With r2SCAN+rVV10, we obtain for ordered K1.5Na0.5AgP [Pm, monoclinic] a calculated E_g (direct) of 1.49 eV.
Calculations on CoCuF4 [Cmmm, orthorhombic] with hybrid DFT (HSE06) yield a calculated E_g (direct) of 3.67 eV.
With GW (G0W0 from r2SCAN), we obtain for LiBiF4 [I41/a] a calculated E_g (direct) of 8.17 eV, a QP weight at the VBM of 0.81, a quasi-particle pole strength at the conduction band bottom of 0.85, a calculated E_gap with SO coupling of 7.07 eV and a calculated direct band gap with SOC of 7.29 eV.
With hybrid DFT (HSE06), we obtain for Cs4Se5U [I4, tetragonal] a calculated E_g (direct) of 1.87 eV, a calculated E_gap with SO coupling of 1.38 eV and a calculated direct band gap with SOC of 1.48 eV.
With hybrid DFT (HSE06), we obtain for Ca2MnWO6 [R3] a calculated E_g (direct) of 3.34 eV and a calculated E_gap with SO coupling of 3.17 eV.
With hybrid DFT (HSE06), we obtain for F6H3OV [P-1, triclinic] a calculated E_g (direct) of 5.04 eV and a calculated E_gap with SO coupling of 5.03 eV.
With r2SCAN+rVV10, we obtain for Cs2I8Sn3 [C2/m, monoclinic] a calculated E_g (direct) of 2.65 eV and a calculated E_gap with SO coupling of 2.39 eV.
Calculations on CsMnCmSe3 [Cmcm, orthorhombic] with hybrid DFT (HSE06) yield a calculated E_g (direct) of 2.95 eV and a calculated E_gap with SO coupling of 2.86 eV.